First-principles data

PET-OMat-S (machine-learned potential) run on ThTe2I2, sheet (remark: without LO-TO splitting) finished: top zone-centre optical mode = 208 1/cm
GGA-PBEsol run on CdHgZnS3 (Imm2, orthorhombic) (remark: without LO-TO splitting) finished: top zone-centre optical mode = 297 1/cm